Calculated properties

r2SCAN gives TiTaVC3 (I4mm, tetragonal) a lattice parameter a of 3.069 Å, a c-axis length of 12.96 Å, a density of 8.589 g/cm³, an average distance from each atom to its closest neighbor of 2.101 Å and a mean interatomic distance between vanadium and its 6 nearest neighbouring atoms of 2.155 Å.
PBEsol predicts that In substituting for Cu in CuSe2 (Pnnm) (1 in 8) has a lattice parameter a of 5.024 Å, a unit-cell edge length b of 6.188 Å, a c-axis length of 3.780 Å, a doped-site bond distance d_avg, averaged over the 6 nearest neighbours of 2.749 Å and a relative change in mean atomic volume of 3.796 %.
PBE gives rutile RhO2 a lattice parameter a of 4.528 Å, a c-axis length of 3.110 Å, a density of 7.027 g/cm³, an average distance from each atom to its closest neighbor of 1.965 Å and a shortest nearest-neighbor distance of 1.965 Å. As measured, it has a = 4.486, c = 3.088 Å (rutile) and a density of 7.2 g/cm³ (tetragonal, 298 K).
r2SCAN gives ZrTiNbN3 (Imm2, orthorhombic) a lattice parameter a of 3.114 Å, a unit-cell edge length b of 4.421 Å and a c-axis length of 9.428 Å.
PBE gives Zn at the Ga position (site 3 of 3) in ordered In0.5Ga0.5N (P3m1, trigonal) (1 out of 9) a lattice parameter a of 3.399 Å, a c-axis length of 16.72 Å, a doped-site bond distance d_avg, averaged over the 4 nearest neighbours of 2.101 Å and a relative change in mean atomic volume of 0.324 %.
PBEsol predicts that Ga substituting for Si (site 3 of 4) in SnSi4C5 (P3m1) (1 in 12) has a lattice parameter a of 3.180 Å, a c-axis length of 13.15 Å, a doped-site bond distance d_avg, averaged over the 4 nearest neighbours of 2.042 Å and a relative change in mean atomic volume of 0.964 %.
r2SCAN gives Ga at the Si position (next to 4 Ge) in SnSi2CGe2 (P3m1, trigonal) (25% Ga doping) a lattice parameter a of 3.775 Å, a c-axis length of 9.540 Å, a doped-site bond distance d_avg, averaged over the 4 nearest neighbours of 2.438 Å and a relative change in mean atomic volume of 0.831 %.
PBE predicts that Cu at the Ge position in NaAlGe (P4/nmm, tetragonal) (1 out of 8) has a lattice parameter a of 4.173 Å, a c-axis length of 7.460 Å, a doped-site bond distance d_avg, averaged over the 4 nearest neighbours of 2.467 Å and a relative change in mean atomic volume of -0.651 %.